Simulation summary

When the dissociative attachment process e + IrCl2Br2 → Br + IrCl2Br⁻ in the gas phase is calculated with B2GP-PLYP-D3(BJ)//ωB97X-D3(BJ) (remark: not checked against measurements; a ground state's spin is unsure), the thermochemical threshold E_th(0 K) is -1.43 eV.
When the gas-phase dissociative ionization e⁻ + AlCl2(OH2) → AlCl2⁺ + H2O + 2 e⁻ is calculated with B2GP-PLYP-D3(BJ)//ωB97X-D3(BJ) (remark: not checked against measurements), the thermochemical threshold E_th(0 K) is 8.60 eV.
We ran B2GP-PLYP-D3(BJ)//ωB97X-D3(BJ) on the dissociative attachment process e + MgClBr → Br + MgCl⁻ in the gas phase (remark: not checked against measurements) and found that its thermochemical threshold E_th(0 K) is 2.57 eV.
We ran CCSD(T)//ωB97X-D3(BJ) on the gas-phase dissociative electron attachment e⁻ + GaF2Cl → GaFCl + F⁻ (remark: not checked against measurements) and found that its thermochemical threshold E_th(0 K) is 1.93 eV.
We ran r²SCAN-D4//ωB97X-D3(BJ) on the polar dissociation of an isolated LaFCl2 molecule to LaCl2⁺ and F⁻ by electron impact (remark: not checked against measurements) and found that its thermochemical threshold E_th(0 K) is 9.38 eV.
We ran B2GP-PLYP-D3(BJ)//ωB97X-D3(BJ) on the gas-phase electron-impact dissociative ionization WF(OH) + e⁻ → OH⁺ + WF + 2e⁻ (remark: not checked against measurements; a ground state's spin is unsure) and found that its thermochemical threshold E_th(0 K) is 18.52 eV.
When the dissociative attachment process e + BCl(PH3) → Cl + B(PH3)⁻ in the gas phase is calculated with ωB97M-V//ωB97X-D3(BJ) (remark: not checked against measurements; a ground state's spin is unsure; the neutral has a lower form), the thermochemical threshold E_th(0 K) is 4.26 eV.
We ran PBE0-D3(BJ)//ωB97X-D3(BJ) on the reaction PO2(OH)(g) + e⁻ → PO2⁺(g) + OH(g) + 2e⁻ (remark: not checked against measurements) and found that its thermochemical threshold E_th(0 K) is 15.34 eV.
We ran r²SCAN-D4//ωB97X-D3(BJ) on the gas-phase ion-pair formation e⁻ + MgH(OEt) → MgH⁺ + OEt⁻ + e⁻ (remark: not checked against measurements) and found that its thermochemical threshold E_th(0 K) is 9.45 eV.
We ran ωB97M-V//ωB97X-D3(BJ) on the dissociation of an isolated SiHClI2 molecule into SiHClI and I⁻ upon capture of a free electron (remark: not checked against measurements) and found that its thermochemical threshold E_th(0 K) is 0.10 eV.
We ran PBE0-D3(BJ)//ωB97X-D3(BJ) on the gas-phase dissociative ionization e⁻ + TiF2Cl → TiF2 + Cl⁺ + 2 e⁻ (remark: not checked against measurements) and found that its thermochemical threshold E_th(0 K) is 17.73 eV.
When the electron-impact fragmentation of Si(CF3)Cl gas into the positive ion SiCl⁺ and the negative ion CF3⁻ is calculated with CCSD(T)//ωB97X-D3(BJ) (remark: not checked against measurements), the thermochemical threshold E_th(0 K) is 8.48 eV.
When dissociative ionization of gaseous In(OH2) by electron impact yielding In⁺ + H2O + 2 e⁻ is calculated with ωB97M-V//ωB97X-D3(BJ) (remark: not checked against measurements), the thermochemical threshold E_th(0 K) is 5.88 eV.
When dissociative ionization of gaseous IrFCl into IrF + Cl⁺ + 2 e⁻ by electron impact is calculated with B2GP-PLYP-D3(BJ)//ωB97X-D3(BJ) (remark: not checked against measurements; includes a large, rough spin-orbit shift), the thermochemical threshold E_th(0 K) is 16.94 eV.
We ran PBE0-D3(BJ)//ωB97X-D3(BJ) on the gas-phase dissociative electron attachment e⁻ + RuClBr → RuCl⁻ + Br (remark: not checked against measurements) and found that its thermochemical threshold E_th(0 K) is 2.14 eV.
We ran B2GP-PLYP-D3(BJ)//ωB97X-D3(BJ) on e + GeCl2 → Cl + GeCl+ + 2e (dissociative ionization, gas phase) (remark: not checked against measurements) and found that its thermochemical threshold E_th(0 K) is 11.38 eV.
When the gas-phase dissociative electron attachment e⁻ + CoS → Co + S⁻ is calculated with B2GP-PLYP-D3(BJ)//ωB97X-D3(BJ) (remark: not checked against measurements), the thermochemical threshold E_th(0 K) is 1.08 eV.
When the gas-phase dissociative ionization e⁻ + MeOCH2CH2OMe → CH2OMe⁺ + CH2OMe + 2 e⁻ (parent molecule: 1,2-dimethoxyethane) is calculated with B2GP-PLYP-D3(BJ)//ωB97X-D3(BJ) (remark: this method's mean absolute error is over its lab check's limit), the thermochemical threshold E_th(0 K) is 10.33 eV.
We ran PBE0-D3(BJ)//ωB97X-D3(BJ) on the gas-phase dissociative ionization e⁻ + MoCl5(NCO) → MoCl4(NCO)⁺ + Cl + 2 e⁻ (remark: not checked against measurements) and found that its thermochemical threshold E_th(0 K) is 10.26 eV.
When Si2F6(g) + e⁻ → SiF3⁻(g) + SiF3(g) (parent molecule: hexafluorodisilane) is calculated with ωB97M-V//ωB97X-D3(BJ) (remark: not checked against measurements), the thermochemical threshold E_th(0 K) is 1.19 eV.
We ran B2GP-PLYP-D3(BJ)//ωB97X-D3(BJ) on the gas-phase dissociative electron attachment e⁻ + InCpMe2 → InMe2⁻ + Cp (remark: not checked against measurements) and found that its thermochemical threshold E_th(0 K) is 1.46 eV.
We ran ωB97M-V//ωB97X-D3(BJ) on the gas-phase dissociative ionization e⁻ + SnMeBr → SnBr⁺ + CH3 + 2 e⁻ (remark: not checked against measurements) and found that its thermochemical threshold E_th(0 K) is 9.44 eV.
We ran B2GP-PLYP-D3(BJ)//ωB97X-D3(BJ) on the electron-impact fragmentation of RuH(PF3)3 gas into the positive ion RuH(PF3)2⁺ and the negative ion PF3⁻ (remark: not checked against measurements) and found that its thermochemical threshold E_th(0 K) is 9.30 eV.
We ran B2GP-PLYP-D3(BJ)//ωB97X-D3(BJ) on the gas-phase dissociative electron attachment e⁻ + IrOF3 → IrF3 + O⁻ (remark: not checked against measurements) and found that its thermochemical threshold E_th(0 K) is 2.99 eV.